First-principles data

| Crystal | Symmetry | Method | Density [g/cm³] |
|---|---|---|---|
| cubic ThPN₃ | Pm3̄m | HSE06 | 10.29 |